Computed values

- BaPbTi2O6 in P4mm, 1 + 1 superlattice: mBEEF (remark: doubtful: it relaxed to a cell whose proportions differ from the given one's by over 8%) V/N 13 Å³/atom
- NbNi2 in Immm: GGA-PBEsol E_f -0.3 eV/atom
- tetragonal Al2 Mg1 Y3 in P4/mmm: HSE average DOS within approximately ±0.4 eV of the Fermi level 0.424 states/eV per atom
- Y3ZrIr2Rh2 in P4mm, 2 + 2 superlattice: MS0 (remark: doubtful: it includes the strain energy of another functional's geometry) E_f -0.8 eV/atom
- tetragonal Cd1 Cu2 Ge1 S2 Se2 in P-42m, 2:2 superlattice: PET-OMAD-S (machine-learned potential) V/N 21 Å³/atom
- tetragonal Fe2 Nb1 Pt1 in P4/mmm: r²SCAN (remark: doubtful: it includes the strain energy of another functional's geometry) E_f -0.2 eV/atom
- orthorhombic Au1 Li1 S1 in Cmcm: GGA-PBEsol E_f -0.6 eV/atom
- tetragonal Ag2 Rh1 Ru1 W4 in P4/mmm, 1:1 superlattice: PET-MAD-S 1.6 (machine-learned potential) V/N 15 Å³/atom